{"formula": "bare amorphous InGaZnO4", "case": "F atom (bonded to Ga of the surface; F-surface Ga 1.76 Å) of reacted XeF2 (split into Xe (on Zn) and 2 × F (on Ga)), coverage 0.86 per nm²", "xc": "HSE06 ΔSCF on r²SCAN+rVV10 geometries", "remark": "not checked against measurements; one small patch, and a learned potential made the glass; other products may be lower", "core-level F 1s binding-energy shift (relative to F bonded to Xe in gaseous XeF2) [eV]": -0.89}
{"formula": "C at the asymmetric 31° grain boundary (-5 -3 4)/(-3 2 1) in θ-CuAl2", "case": "lowest arrangement found, 3.63 solute atoms per nm²", "xc": "RPBE", "remark": "not checked against measurements; the solute changed the boundary's structure; a lower structure may exist", "segregation energy from its most stable site in bulk CuAl2 (negative if bound) (mean per solute atom) [eV]": -0.53}
{"formula": "alpha-alumina", "sg": "R-3c", "case": "C_{O} center, charge +1, spin 1/2, about C1 symmetry, nucleus: O with 4 Al at 1.84 to 2.17 Å, 2.51 Å from the atom with the most spin", "xc": "HSE06", "remark": "this charge is never the stable one", "principal ¹⁷O hyperfine value (smallest in size) [MHz]": -20.4, "principal ¹⁷O hyperfine value (middle in size) [MHz]": -20.5, "principal ¹⁷O hyperfine value (largest in size) [MHz]": -49.4, "core-polarization part of the isotropic ¹⁷O hyperfine coupling [MHz]": 7.40}
{"formula": "bare Ru(0001) surface", "case": "reaction Ru(EtCp)(dmpd) → C14H19Ru* + H* (by C-H scission; Ru(EtCp)(dmpd) = (2,4-dimethylpentadienyl)(ethylcyclopentadienyl)ruthenium) at a full inhibitor layer of acetylacetone (enol) (bound by Hacac → C5H7O2* + ½ H2; 2.5 per nm²), less one molecule per cell,, 1.57 nm² cell", "xc": "r²SCAN+rVV10", "Bader charge of the reacting Ru atom at the transition state [e]": 0.09, "Bader charge of the reacting C atom at the transition state [e]": -0.16, "Bader charge of the reacting H atom at the transition state [e]": -0.07}
{"formula": "pristine Co(0001)", "case": "Mo atom (in F5Mo; bonded to 5 F, and to Co of the surface) of reacted MoF6 (split into F5Mo (on Co) and F (on Co)), coverage 1.19 per nm²", "xc": "r²SCAN ΔSCF on r²SCAN+rVV10 geometries", "remark": "its lab check passed, but had no case like this; its calibration, in a metal, may not carry over; other products may be lower; about the mean of a spin-split line; less sure for a transition metal in a compound", "core-level Mo 3d5/2 binding energy (from the Fermi level, calibrated to one measured line) [eV]": 229.71}
{"formula": "non-crystalline SiO2 with 4.1 surface OH groups per square nanometer", "case": "reaction C4H11O3Si* + H* → Si(nBu)(OH)3 at a full inhibitor layer of butyltrihydroxysilane (bound by Si(nBu)(OH)3 + H* → SiC4H11O2* + H2O; 2.8 per nm²), 1.45 nm² cell", "xc": "r²SCAN+rVV10", "remark": "this method missed its lab check on layers' densities and losses; one patch of a glass that a learned potential made; the slab has a lower form", "reaction energy (to the adsorbed products) [eV]": 1.65, "reaction energy (to the separated products) [eV]": 3.05, "desorption energy of the gaseous product [eV]": 1.40}
{"formula": "bare monoclinic HfO2(-111)", "case": "ordered monolayer of the carboxylic acid C13H10O2 (R-COOH → RCOO* + H*, R = biphenyl-4-yl, H* on a surface anion), 2.29 molecules per nm², 1 per cell", "xc": "rev-vdW-DF2", "remark": "this kind of calculation missed its lab check; such changes were mostly too negative", "change in work function on coating (the step in the vacuum level, with no band bending) [eV]": -1.56}
{"formula": "the reaction Mo(acac)* + O* → Mo(CH3C(O)CC(CH3)O)* + OH* on Mo(110)", "case": "acac: acetylacetonate", "xc": "r²SCAN+rVV10//rev-vdW-DF2", "remark": "this method puts whole depositions too far uphill", "reaction energy (each species adsorbed separately) [eV]": 0.77}
{"formula": "single Pb atom on freestanding pristine monolayer WS2 in the 1H phase", "case": "where it lands", "xc": "r²SCAN+rVV10", "Bader charge of Pb [e]": 0.25, "Hirshfeld moment of Pb [μB]": 1.44, "net spin moment [μB]": 2, "shortest Pb-S distance [Å]": 2.69}
{"formula": "AlMe3 adsorbed on 4H-SiC(000-1), with one H on each top C atom", "case": "coverage 1.02 per nm², intact", "xc": "RPBE-D3//r²SCAN+rVV10", "remark": "not checked against measurements", "adsorption energy (against half a free Al2Me6 molecule) [eV]": -0.11}
{"formula": "otherwise H-terminated Si(111)", "case": "band of the Si-Si stretch of SiH bonded to two Cl and Si (mixed with the motion of the slab's own bonds; symmetric Si-Cl stretch of Cl bonded to Si; one mode per cell) at the reacting site after the step SiH2Cl2(g) → SiHCl2* + H* (at two neighbouring top atoms (bare Si and bare Si)), 1.2 nm² cell", "xc": "r²SCAN+rVV10", "remark": "the product may have lower forms", "mean length of the stretching bonds [Å]": 2.338, "Cartesian force constant between the bond's two atoms (along the bond) [eV/Å²]": 9.1}
{"formula": "Si2H6 adsorbed on Si-terminated CoSi2(111) precovered with 1.8 PF3 per nm²", "case": "1.12 nm² cell", "xc": "rev-vdW-DF2", "net Bader charge on the adsorbate [e]": -0.02, "work function change on adsorption [eV]": -0.07, "highest harmonic wavenumber of the adsorbate [cm-1]": 2160}